Calculated properties

[LAK ΔSCF on r2SCAN geometries] low-density a-InGaZnO4 model with ρ = 5.24 g·cm⁻³, O atom (of a hydroxyl; neighbours Ga at 1.89 Å (which has 4 O), Zn at 2.02 Å (4 O); H at 0.973 Å; 0.97 Å from the defect) at interstitial H (charge +1; as a hydroxyl; nearest metals Ga at 2.4 Å, Zn at 2.5 Å, Ga at 2.7 Å, Ga at 3.4 Å and Zn at 3.5 Å) (remark: a learned potential made the glass; without the cell's charged background, about 0.2 eV higher per unit of positive charge): E_B(O 1s) − ⟨E_B(O 1s, defect-free film)⟩ = 1.46 eV